Calculated properties

When gaseous LaCl3(AsH3) is calculated with PBE0-D3(BJ), the d(La-Cl), centre to ligand is 2.592 Å, the d(La-As), centre to ligand is 3.171 Å, the intrinsic atomic orbital charge on the central La is 1.05 e and the QTAIM atomic charge q(La) at the central atom is 2.06 e.